Within MACE-MPA-0 (machine-learned potential), HfNbMo2N4 (space group P-3m1) is found to have a formation energy of -0.8 eV atom⁻¹.
Pt5Se6Te4 (space group P-3m1) was studied in LDA (remark: doubtful: it includes the strain energy of another functional's geometry), where its formation energy equals -0.4 eV atom⁻¹.
ordered Cd₀.₆Hg₀.₄Se₀.₄Te₀.₆ (space group Cm, #8) was studied in MACE-MPA-0 (machine-learned potential), where its formation energy equals -0.4 eV atom⁻¹.
ordered Ga₂CS₀.₅Te₀.₂₅Se₀.₂₅ (space group Imm2, #44) was studied in HSE (remark: doubtful: it includes the strain energy of another functional's geometry), where its formation energy equals 0.4 eV atom⁻¹.
Mn₃PdNi₄ (space group Pmm2, #25) was studied in PET-OMat-S (machine-learned potential) (remark: not the ground state), where its formation energy equals 0.0 eV atom⁻¹.
Within r²SCAN, Ti₃Ni₄ (space group I4/mmm, #139) is found to have a formation energy of -0.3 eV atom⁻¹.
Within revTPSS, HfRuGe (space group P6̄m2, #187) is found to have a formation energy of -0.6 eV atom⁻¹.
Within r²SCAN+rVV10, ordered ZrS₀.₅Te₁.₅ (space group P3̄m1, #164) is found to have a formation energy of -1.2 eV atom⁻¹.
PbCdTe₂ (space group P3m1, #156) was studied in PET-MAD-S 1.6 (machine-learned potential), where its formation energy equals -0.4 eV atom⁻¹.
Within LDA, RuTeCl (space group C2/m, #12) (remark: doubtful: it includes the strain energy of another functional's geometry) is found to have a formation energy of -0.4 eV atom⁻¹.
Within LDA, ruthenium tetraphosphide (space group C222₁, #20) is found to have a formation energy of -0.5 eV atom⁻¹.
GaSeO (space group P1, #1) was studied in r²SCAN, where its formation energy equals -1.1 eV atom⁻¹.
Sc₂LiAgTe₄ (space group Ima2, #46) was studied in WC (remark: doubtful: it includes the strain energy of another functional's geometry), where its formation energy equals -1.0 eV atom⁻¹.
Sn₂NbSe₅S (space group Cm, #8) was studied in MS-PBEl (remark: doubtful: it includes the strain energy of another functional's geometry), where its formation energy equals -0.4 eV atom⁻¹.
Ru₂RhAl₄ (space group R3̄m, #166) was studied in optB86b-vdW, where its formation energy equals -0.6 eV atom⁻¹.
Within MACE-MPA-0 (machine-learned potential), Ti₂NbSnS₈ (space group P2/m, #10) (remark: doubtful: it includes the strain energy of another functional's geometry) is found to have a formation energy of -0.9 eV atom⁻¹.
TiCu2Al (space group Fm-3m) was studied in GGA-PBEsol, where its formation energy equals -0.3 eV atom⁻¹.
Within SevenNet-0 (machine-learned potential), MnFeCo2Ni (space group Fmm2) (remark: doubtful: it relaxed to a cell whose proportions differ from the given one's by over 8%) is found to have a formation energy of 0.0 eV atom⁻¹.
FeCu₂Zn (space group P4/mmm, #123) was studied in MACE-MPA-0 (machine-learned potential), where its formation energy equals 0.0 eV atom⁻¹.
LaTiP₂ (space group R3̄m, #166) was studied in GGA-PBEsol, where its formation energy equals -1.3 eV atom⁻¹.
Within r²SCAN, Ir₂RhS₈ (space group P1̄, #2) is found to have a formation energy of -0.5 eV atom⁻¹.
Within HSE, copper(II) sulphide (space group P6₃mc, #186) (remark: doubtful: it includes the strain energy of another functional's geometry) is found to have a formation energy of -0.1 eV atom⁻¹. Experiment gives CuS (P63/mmc) a formation enthalpy of -53.1 kJ/mol, or -0.275 eV/atom (298 K).
SrSn₂Te₃ (space group Immm, #71) was studied in r²SCAN, where its formation energy equals -0.8 eV atom⁻¹.
NpIn₃ (space group Pm3̄m, #221) was studied in GGA-PBEsol, where its formation energy equals 0.0 eV atom⁻¹.
ZnZr4In5 (space group P4/mmm) was studied in MACE-MPA-0 (machine-learned potential) (remark: doubtful: it relaxed to a cell whose proportions differ from the given one's by over 8%), where its formation energy equals -0.2 eV atom⁻¹.
Within TM, Cr₃Ga₂ (space group P4/mbm, #127) (remark: not the ground state; doubtful: it includes the strain energy of another functional's geometry) is found to have a formation energy of 0.3 eV atom⁻¹.
Within GGA-PBEsol, ordered Ta₂.₅Nb₀.₅Si₂ (space group P4/m, #83) is found to have a formation energy of -0.6 eV atom⁻¹.
NiZnAs (space group F4̄3m, #216) was studied in MS1 (remark: doubtful: it includes the strain energy of another functional's geometry), where its formation energy equals -0.2 eV atom⁻¹.
CuAgCdGeSe₂Te₂ (space group P1, #1) was studied in r²SCAN, where its formation energy equals -0.3 eV atom⁻¹.
Within LAK, Sn₂GeN (space group P6₃/mmc, #194) (remark: doubtful: it includes the strain energy of another functional's geometry) is found to have a formation energy of 0.7 eV atom⁻¹.
Nb5WMn4 (space group P4/mmm) was studied in PET-OMat-S (machine-learned potential), where its formation energy equals -0.1 eV atom⁻¹.
ordered ZnS₀.₂₅Te₀.₇₅ (space group P3m1, #156) was studied in GAM, where its formation energy equals -0.4 eV atom⁻¹.